ruthenium (P6_3/mmc), Al-B pair (Al on Ru's site and interstitial B), supercell, N_sites = 96 by r2SCAN (remark: not checked against measurements; the interaction reaches far, so further shells and periodic images may matter) => binding energy Eb in the most energetically favorable arrangement identified (positive values indicate attraction) 0.137 eV
molybdenum (Im-3m), Ru-Cl pair (Ru on Mo's site and Cl on Mo's site), 108-site supercell, 4.76 Å apart on lattice sites 4.46 Å apart, no shared host neighbours by r2SCAN (remark: this method missed its lab check on indium's pairs in Cu and Ag) => E_bind (> 0 attractive, < 0 repulsive) 0.042 eV